Calculated properties

Q: What does r2SCAN meta-GGA give for tetragonal HfRhIrGa [I-4m2]?
A: The bare plasma frequency ωpl is 5.24 eV, the root-mean-square Fermi velocity is 8.84 ×10⁵ m/s, the interconnect figure of merit ρλ is 15.9 ×10⁻¹⁶ Ω m², the minimum plasma energy ħω_p is 2.05 eV, the maximum plasma energy ħω_p is 8.61 eV and the resistivity × MFP along the best axis is 5.93 ×10⁻¹⁶ Ω m².